r²SCAN+rVV10 run on initially bare Cu(100), after adsorbing 15.8 S per nm², 1.01 nm² cell (remark: a rebuilt layer, which a real surface needn't reach; from a provisional projection) finished: avg. ICOHP(Cu–Cu) of intact backbonds before modification (lifted surface Cu bound to 3 added S) = -1.09 eV, ⟨ICOHP⟩ of intact backbonds to Cu after modification (lifted surface Cu bound to 3 added S) = -0.66 eV
DD-PBE0 on HSE06 geometries run on monoclinic HfO2 (P21/c), Ca on Hf's site next to Ta on Hf's site, charge 0, spin 1/2, about C1 symmetry, nucleus: Hf with 7 O at 2.02 to 2.36 Å, 2.04 Å from the atom with the most spin (remark: this charge is never the stable one; the isotropic part lacks core polarization) finished: ¹⁷⁷Hf Fermi contact hyperfine interaction = -25.5 MHz, ¹⁷⁷Hf dipolar HFC A_dip (A∥ = A_iso + 2A_dip) = -1.05 MHz
ωB97X-D3(BJ) run on homogeneous gas-phase protolytic reaction between In(CH3)2I and HI producing In(CH3)I2 and CH4 finished: In–C bond distance (reacting bond, first reactant) = 2.13 Å, Mayer bond order of the first reactant's reacting indium–carbon bond = 1.06, atomic charge of In in the first reactant from Hirshfeld population analysis = 0.56 e, length of the hydrogen–iodine bond that reacts in the second reactant = 1.61 Å, MBO of the reacting H–I bond in reactant 2 = 0.99
GGA-PBEsol run on otherwise H-covered Si(110), band of the antisymmetric Si-H stretch of SiH3 bonded to Ge (one mode per cell) at the reacting site after the step Si2H6(g) → SiH3* + SiH3* (at two bonded surface atoms (bare Si and bare Ge)), 1.3 nm² cell (remark: the product may have lower forms) finished: harmonic vibrational frequency = 2141 cm-1
ωB97M-V/SMD//B3LYP-D4 run on the second transition state in the aqueous cleavage of the Si-O bond of Si(CH3)F2-OSiH3 (a cluster model of a low-k organosilicate) by HF with H3O⁺, 3 further explicit waters, etchant at 1 mol/L, its parts already together, associative path; at this point: 2 H transfers finished: Wiberg bond index of the Si–O bond to the leaving group = 0.50, IAO partial charge of the central Si = 1.91 e, IAO charge on the leaving O = -0.97 e
LAK on r²SCAN geometries run on amorphous indium gallium oxide with an atomic In:Ga ratio of 1:5, Ga atom (bonded to 4 O; 3.20 Å from the defect) at interstitial H (charge -1; as a hydroxyl; nearest metals Ga at 2.6 Å, Ga at 2.6 Å, Ga at 2.7 Å, Ga at 2.8 Å and Ga at 3.0 Å) (remark: such values missed their lab check; a learned potential made the glass; metals trap two of the electrons, and in HSE06 such forms are almost never as stable as charge +1; includes a lasting rearrangement of the glass) finished: ⁷¹Ga quadrupolar coupling constant C_Q = -16.3 MHz
ωB97X-D3(BJ) run on formation of Ta(SiF2CH3)(CH3)2Cl2 from Ta(CH3)3Cl2 and SiF2 via gas-phase insertion finished: entropy of reaction at 298 K and 1 bar = -163.1 J/(mol K), reaction zero-point energy change ΔE_ZPE = 9.4 kJ/mol
HSE run on O vacancy near the o-HfO2(100)/a-Al2O3 interface, 2.8 Å from interface 2 on the orthorhombic HfO2 side, site coordinated by 4 Hf (remark: one site in one model; a nearby site is lower; a lower state of another sort isn't counted; this method missed its lab check; includes rebonding) finished: mass-weighted distortion ΔQ (+2/0) = 9.3 amu^½ Å
r²SCAN molecular dynamics run on originally bare, Si–O–Si-bridged α-quartz SiO2(0001) to which HF has been added at 0.7 per nm², recoil ejection of SiF from the surface, 23.94 eV of recoil energy imparted along the outward normal to the entire SiF moiety, attached via 3 Si–O bonds with its Si lying 1.52 Å beneath the topmost atom, 1.44 nm² simulation cell, 0 K, single run finished: ΔPE at 58.77 fs = 17.73 eV, ΔPE at 71.03 fs = 17.59 eV, ΔPE at 84.41 fs = 18.72 eV
r²SCAN run on amorphous indium zinc oxide with an atomic In:Zn ratio of 1:5, O atom (bonded to 4 Zn; 3.36 Å from the defect) at an O vacancy with one H 2.2 Å away (charge -1; as H on metal; the missing O was bonded to 4 Zn; the metals nearest to the vacant site are Zn at 1.6 Å, Zn at 1.6 Å, Zn at 1.9 Å, Zn at 2.3 Å and Zn at 3.4 Å) (remark: such values missed their lab check; a learned potential made the glass; it may ionize in a larger cell; metals trap two of the electrons, and in HSE06 such forms are almost never as stable as charge +1) finished: NQCC C_Q for ¹⁷O = -1.63 MHz, asymmetry parameter of the nuclear quadrupole interaction = 0.33
r²SCAN run on ordinary Hf-O bond in the near-interface region of a-HfO2 on a-SiO2, model 2, 0.9 Å into the amorphous HfO2 from interface 1, total charge 0, reaction: Hf-O + H2O → Hf-OH + H-O (remark: one path at one site in one model; the bonds that change differ from those named; the top is that of another move than the named bonds'; only H's modes are counted, with one too many at the saddle; not checked against measurements) finished: ΔZPE of the forward barrier for H = -0.015 eV, zero-point correction to the forward migration or reaction barrier for ²H = -0.011 eV, ZPVE correction to the reverse reaction barrier with H = -0.016 eV, zero-point vibrational energy correction to the reverse activation barrier, deuterium isotope = -0.011 eV, zero-point vibrational energy (ZPVE) correction to the energy of reaction, with H = 0.001 eV, reaction ZPE change, products minus reactants, with D = 0.001 eV
transition-state theory on r²SCAN+rVV10 with PBEsol's prefactor run on isolated In(ads) at step B (triangular microfacet) of Pt(111) (remark: this method missed its lab check on barriers; the slab's magnetism may be an artefact) finished: hop frequency per pathway for crossing the descending step at 25 °C = 4.6e+07 s⁻¹, hop frequency per pathway for crossing the descending step at 100 °C = 3.5e+08 s⁻¹, hop frequency per pathway for crossing the descending step at 250 °C = 3.5e+09 s⁻¹, hop frequency per pathway for crossing the descending step at 400 °C = 1.3e+10 s⁻¹
r²SCAN run on amorphous Si4O5N2 with one added Mg atom, total cell charge +2, mean over cells of the lowest-energy site (remark: a learned potential made the glass) finished: atoms-in-molecules (AIM) charge on Mg = 1.77 e, net spin magnetization = 0.0 Bohr magnetons
PW6B95-D3(BJ)//ωB97X-D3(BJ) run on gas-phase oxidative addition Rh(C2H4)(acac) + HF → RhH(C2H4)(acac)F, acac: acetylacetonate (remark: the same calculation in ωB97M-V missed its lab check on transition metals' reaction enthalpies; a species has a lower, rearranged form) finished: Δ_rH(298 K) = -44.3 kJ/mol
transition-state theory with Eckart tunneling on PBE0-D3(BJ)//ωB97X-D3(BJ) run on the gas-phase insertion RhH(CO)4 + SiF2 → Rh(SiHF2)(CO)4 (remark: the same calculation in ωB97M-V missed its lab check on rates; may be far slower at low pressure) finished: log10 k at 100 °C (high-pressure limit, k in cm³ molecule⁻¹ s⁻¹) = -23.9, log10 k at 200 °C (high-pressure limit, k in cm³ molecule⁻¹ s⁻¹) = -22.0, log10 k at 300 °C (high-pressure limit, k in cm³ molecule⁻¹ s⁻¹) = -20.7, log10 k at 400 °C (high-pressure limit, k in cm³ molecule⁻¹ s⁻¹) = -19.7
HSE run on zincblende indium monophosphide (F-43m, cubic), iridium-for-indium substitution, charge-state-specific ground-state geometry (remark: the spin is unsure) finished: CTL (+1/0) referenced to the valence band edge, cell volume changed hydrostatically by -1.5% = 0.666 eV, CTL (+1/0) referenced to the valence band edge, cell volume changed hydrostatically by +1.5% = 0.683 eV, defect level (+1/0) above E_v with -2% biaxial strain in the (001) plane, in the energetically preferred orientation = 0.631 eV, defect level (+1/0) above E_v with +2% biaxial strain in the (001) plane, in the energetically preferred orientation = 0.496 eV, CTL (+1/0) from the valence band edge at -1% strain, [110] uniaxial loading, most favourable orientation = 0.604 eV, CTL (+1/0) from the valence band edge at +1% strain, [110] uniaxial loading, most favourable orientation = 0.657 eV
HSE run on zincblende Si0.5Ge0.5, pair made of a vacant germanium site and a vacant germanium site, atomically ordered alloy, net magnetization 1 μB/cell (q = -1), 0 μB/cell (q = -2) (remark: the same atoms are lower as another defect) finished: total mass-weighted distortion ΔQ (-1/-2) = 3.08 amu^½ Å, maximum atomic displacement between charge states -1 and -2 = 0.31 Å
r²SCAN run on amorphous gallium zinc oxide with an atomic Ga:Zn ratio of 1:2, Ga atom (bonded to 4 O at 1.81 to 1.90 Å), defect-free, melt-quenched sample 6 (remark: such values missed their lab check; a learned potential made the glass) finished: ⁷¹Ga quadrupolar coupling constant C_Q = 16.7 MHz, asymmetry parameter of the nuclear quadrupole interaction = 0.67
PBEsol on HSE06 geometries run on 4H-carborundum, pair made of a magnesium-for-silicon substitution and an arsenic-for-silicon substitution, 4H polytype, charge 0, spin 1/2, on the quasi-cubic site of Si and the quasi-cubic site of Si, about C1 symmetry, nucleus: C with 4 Si at 1.88 to 1.90 Å, 2.87 Å from the atom with the most spin, the lower in isotropic coupling's size of 2 such finished: A_iso(¹³C) = 10.7 MHz, dipolar ¹³C hyperfine coupling constant T (A∥ = a_iso + 2T) = 6.10 MHz, spin-up minus spin-down electron count in the atom's Voronoi cell = 0.057 electrons
r²SCAN-D4//ωB97X-D3(BJ) run on the gas-phase silylation MoO2F2 + Si2Cl6 → MoO2(SiCl3)F + SiCl3F (remark: not checked against measurements) finished: enthalpy of the singlet transition state relative to the separated reactants at 298 K = 186.8 kJ/mol
PBEsol ΔSCF on HSE06 geometries run on amorphous HfO2/amorphous InGaZn4O7 heterostructure, O atom (bonded to 1 Ga at 1.89 Å, 2 Zn at 2.00 to 2.02 Å and 1 Hf at 2.32 Å; 2.8 Å from the defect's centre; 0.6 Å into the amorphous InGaZn4O7 from the interface) at an O vacancy with 2 N in place of 2 O beside it (charge 0; 1.1 Å into the amorphous InGaZn4O7 from the interface) in a stack (remark: atoms' shifts narrowly missed their lab check; one small model of the interface; includes a wider rearrangement of the stack) finished: defect-induced shift in the O 1s binding energy of the same atom = -0.78 eV, O 1s ΔBE, initial-state part (with defect minus without, same atom) = -0.64 eV, O 1s ΔBE, final-state part (with defect minus without, same atom) = -0.14 eV
HSE run on ordered Mg0.125Zn0.875Se (F-43m, cubic), boron at an interstitial site, chemically ordered alloy, elemental reservoirs (Δμ_i = 0 for all species) (remark: a lower state may be missing; not checked against measurements) finished: formation energy ΔE_f with the Fermi level at the center of the bandgap = 4.00 eV, ground-state defect charge for E_F − E_V = E_g/2 = 1 e, formation energy E_f of the defect with charge +1 for a Fermi level at the top of the valence band = 2.75 eV, formation energy E_f of the defect with charge 0 for a Fermi level at the top of the valence band = 4.71 eV, formation energy E_f of the defect with charge -1 for a Fermi level at the top of the valence band = 6.99 eV
HSE run on amorphous indium gallium zinc oxide (In:Ga:Zn = 1:2:1 in atomic ratio) with interstitial fluorine, mean over 3 sites with 2 Ga around the defect's anion, Fermi level at the conduction band minimum, against ½F2 (remark: a learned potential made the glass; not checked against measurements) finished: defect formation energy E^f[X^q] for q = -1 = -3.43 eV
ωB97X-D3(BJ) run on the gas-phase ligand exchange Rh(acac)(cod) + AlH(CH3)2 → RhH(cod) + Al(acac)(CH3)2, acac: acetylacetonate, cod: 1,5-cyclooctadiene finished: entropy of reaction at 298 K and 1 bar = 9.3 J/(mol K), reaction zero-point energy change ΔE_ZPE = 2.8 kJ/mol